DFT results

[r2SCAN] SrZn2As2 (space group P-3m1): distance to the next valence band = 0.00 eV
[r2SCAN] Ni3IrB2 (space group C2/m): plasma frequency = 3.98 eV, rms Fermi velocity = 3.93 ×10⁵ m/s, resistivity times mean free path = 13.4 ×10⁻¹⁶ Ω m², lowest plasma frequency = 2.93 eV, highest plasma frequency = 4.77 eV, resistivity times mean free path along best axis = 9.67 ×10⁻¹⁶ Ω m²
[r2SCAN] Ti3MnRu2 (space group P4/mmm): mean Bader charge (Ti) = 1.31 e, mean Bader charge (Mn) = -0.89 e, mean Bader charge (Ru) = -1.52 e
[r2SCAN] V5Cr (space group Cmmm): magnetic moment = 0.20 μB per atom
[r²SCAN+rVV10] C14H19N2O2 (space group Cc): electrons per atom (filled shells, C 2p) = 2.8, band centre from the valence band top (filled shells, C 2p) = -5.64 eV, electrons per atom (filled shells, H 1s) = 0.6, band centre from the valence band top (filled shells, H 1s) = -5.86 eV, electrons per atom (filled shells, O 2p) = 4.6, band centre from the valence band top (filled shells, O 2p) = -4.04 eV
[r2SCAN] AgAu4Zn2Si (space group R-3m): electrons per atom (filled shells, Si 3p) = 3.2, band centre from the Fermi level (filled shells, Si 3p) = -4.51 eV
[r2SCAN] SrCaAgGe (space group F-43m): absorption of a small sphere in water (400 to 700 nm) = 19 μm²/μm³, absorption of a small sphere in water (700 to 1350 nm) = 7.6 μm²/μm³
[r2SCAN] Sr3Pd6PtB2 (space group R-3m): states at the Fermi level per eV per atom of its element (Sr 4d) = 0.17, states at the Fermi level per eV per atom of its element (Pd 4d) = 0.10, states at the Fermi level per eV per atom of its element (Pt 5d) = 0.13, states at the Fermi level per eV per atom of its element (B 2p) = 0.29